{"compound": "Co2Pd3Pt3", "space_group": "Fmmm", "method": "DFT-r2SCAN", "remark": "not the ground state", "magnetic moment per atom [Bohr magnetons per atom]": 0.00}
{"compound": "AgGaS2 (silver thiogallate)", "space_group": "R-3m", "system": "strained +1.5% in shear between [11-20] and [1-100]", "method": "DFT-r2SCAN", "remark": "doubtful", "average electron effective mass [m_e]": 0.32}
{"compound": "Cu2In2NiRhZr2", "space_group": "P-4m2", "method": "AM05", "density of electronic states g(E) within roughly 0.2 eV on either side of the Fermi level [states/eV per atom]": 0.641}
{"compound": "AlMgTe4Tl", "space_group": "I-4", "system": "keeping the MgInAlTe4 lattice", "method": "DFT-PBEsol", "B0 [GPa]": 28}
{"compound": "Ba2BrNaO6", "space_group": "Fm-3m", "method": "MACE-MPA-0 (machine-learned potential)", "B0 [GPa]": 71}
{"compound": "N4Sc3Ti2", "space_group": "R-3m", "method": "DFT-PBEsol", "enthalpy of formation [eV per atom]": -1.80}
{"compound": "3R-cuprous aluminate", "system": "ε_[0001] = +2%, uniaxial", "method": "PET-MAD-S 1.6 (machine-learned potential)", "energy difference ΔE with respect to the unstrained lattice [meV/atom]": 6.488, "uniaxial stress σ (positive in tension) [GPa]": 10.37}
{"compound": "CrO3Si", "space_group": "Pmma", "system": "magnetic configuration: parallel", "method": "r²SCAN+rVV10", "magnetic moment per atom [Bohr magnetons per atom]": 0.80}
{"compound": "AuPd2AgSn2", "space_group": "P3m1", "method": "DFT-r2SCAN", "crystallographic density Dx [g cm⁻³]": 11.59, "mean nearest-neighbour (NN) spacing [Å]": 2.800, "a [Å]": 4.620, "cell parameter along the c axis [Å]": 5.852, "mean distance d_avg of the 11 nearest atoms from the Ag site [Å]": 2.965}
{"compound": "MoTi2Zn2Zr", "space_group": "Cmmm", "system": "uniaxial ε_[001] = +3%, ε⊥ = 0", "method": "DFT-HSE06", "calculated band gap [eV]": 0.00}
{"compound": "Cu3V", "space_group": "Pm-3m", "system": "keeping the VIr3 lattice", "method": "PBEsol+SOC", "calculated band gap [eV]": 0.00}
{"compound": "SnSe2 (tin diselenide)", "space_group": "P63/mmc", "method": "DFT (LDA)", "calculated band gap [eV]": 0.00, "measured": "SnSe2 (phase not stated): band gap = 1.0 eV (indirect, bulk)"}
{"compound": "RbCuMgS2", "space_group": "Cmme", "method": "TM", "remark": "doubtful", "orientationally averaged effective hole mass (harmonic average) [m_e]": 0.888}
{"compound": "Pt5Ag", "space_group": "P4/mmm", "system": "+0.8% biaxial strain in the (100) plane", "method": "DFT-PBEsol", "density of electronic states g(E) within roughly 0.2 eV on either side of the Fermi level [states/eV per atom]": 1.431, "energy difference ΔE with respect to the unstrained lattice [meV/atom]": 2.162, "average in-plane normal stress (+ tensile, − compressive) [GPa]": 2.818}
{"compound": "Sr2HfNiO6", "space_group": "P4/mmm", "system": "P4/mmm order with 33% unlike pairs", "method": "DFT-r2SCAN", "crystallographic density Dx [g cm⁻³]": 6.739, "mean nearest-neighbour (NN) spacing [Å]": 2.088}
{"compound": "Al5Mn4Ni", "space_group": "P4/mmm", "method": "DFT-r2SCAN", "average volume per atom [Å^3/atom]": 13.1}
{"compound": "Al5Fe", "space_group": "P-62m", "system": "FM ordering", "method": "DFT-r2SCAN", "magnetic moment per atom [Bohr magnetons per atom]": 0.13}
{"compound": "Ni5Co2Sn", "space_group": "I4/mmm", "method": "MS-B86bl", "calculated band gap [eV]": 0.00}
{"compound": "FeSi5", "space_group": "I4/mcm", "system": "(001) plane strained biaxially by -3%", "method": "DFT-PBEsol", "density of electronic states g(E) within roughly 0.4 eV on either side of the Fermi level [states/eV per atom]": 0.505, "energy difference ΔE with respect to the unstrained lattice [meV/atom]": 25.28, "average in-plane normal stress (+ tensile, − compressive) [GPa]": -10.74}
{"compound": "Cl2H8N4Zn", "space_group": "C2/m", "method": "DFT-HSE06", "calculated band gap [eV]": 6.28}
{"compound": "Au2CuLa2Pt3", "space_group": "Cm", "system": "+2.4% biaxial strain parallel to (001), zero out-of-plane strain", "method": "DFT-PBEsol", "energy difference ΔE with respect to the unstrained lattice [meV/atom]": 17.18, "average in-plane normal stress (+ tensile, − compressive) [GPa]": 5.639}
{"compound": "AlFe3Pt12", "space_group": "P4/mmm", "method": "OFR2", "remark": "not the ground state; doubtful: it includes the strain energy of another functional's geometry", "enthalpy of formation [eV per atom]": -0.32}
{"compound": "B4SrV", "space_group": "P6/mmm", "system": "keeping the SrTiB4 lattice", "method": "DFT-r2SCAN", "mean nearest-neighbour (NN) spacing [Å]": 2.092, "mean distance d_avg of the 12 nearest atoms from the V site [Å]": 2.360}
{"compound": "Hf3Si4Ta3", "space_group": "Amm2", "method": "optB88-vdW", "remark": "doubtful: it includes the strain energy of another functional's geometry", "enthalpy of formation [eV per atom]": -0.66}
{"compound": "CsRbCa2P2", "space_group": "P4mm", "method": "DFT-HSE06", "enthalpy of formation [eV per atom]": -0.85}
{"compound": "NbMo", "space_group": "Cmmm", "method": "DFT (LDA)", "enthalpy of formation [eV per atom]": -0.09}
{"compound": "ilmenite-type lithium niobate", "system": "ε_[1-100] = +0.75%, uniaxial", "method": "DFT-HSE06", "calculated band gap [eV]": 5.58, "measured": "unstrained LiNbO3 (R3c): optical gap = 3.8 eV (optical absorption)"}
{"compound": "Ca3Ga", "space_group": "P4/mmm", "method": "DFT-r2SCAN", "B0 [GPa]": 25}
{"compound": "MoSe8Sn3", "space_group": "P3m1", "method": "rev-vdW-DF2", "enthalpy of formation [eV per atom]": -0.29}
{"compound": "Cs2TiF2Cl4", "space_group": "C2/m", "method": "DFT (LDA)", "enthalpy of formation [eV per atom]": -2.68}
{"compound": "MoNb2Ru", "space_group": "P4/mmm", "method": "DFT-r2SCAN", "density of electronic states g(E) within roughly 0.2 eV on either side of the Fermi level [states/eV per atom]": 0.421, "mean carrier speed at the Fermi energy [10⁵ m/s]": 4.215, "Hill-averaged Poisson ratio": 0.319, "longitudinal acoustic velocity (polycrystalline average) [km s⁻¹]": 6.163, "vt (polycrystal) [km s⁻¹]": 3.180, "Debye temperature from elastic wave velocities [K]": 418.6}
{"compound": "CuGa3Y2Zn4", "space_group": "P-4m2", "system": "(100) plane strained biaxially by -2%", "method": "DFT-r2SCAN", "energy difference ΔE with respect to the unstrained lattice [meV/atom]": 8.695, "average in-plane normal stress (+ tensile, − compressive) [GPa]": -4.006}